1. RbLiSO4 (P21/c), holes: HSE06 + SOC (remark: The holes are so heavy that they may hop rather than move in bands, which the calculation assumes) peak τ-scaled power factor σS²/τ at 300 K 4.8 ×10¹⁰ W/(m K² s), peak τ-scaled power factor σS²/τ at 600 K 5.2 ×10¹⁰ W/(m K² s), peak τ-scaled power factor σS²/τ at 900 K 4.6 ×10¹⁰ W/(m K² s)
2. STAS (Sr3Al3TaSi2O14), holes: HSE06 + SOC Seebeck coefficient at 600 K and a carrier concentration of 1e+18 cm⁻³ 781 μV/K, Seebeck coefficient at 600 K and a carrier concentration of 1e+19 cm⁻³ 582 μV/K, Seebeck coefficient at 600 K and a carrier concentration of 1e+20 cm⁻³ 383 μV/K, Seebeck coefficient at 600 K and a carrier concentration of 1e+21 cm⁻³ 182 μV/K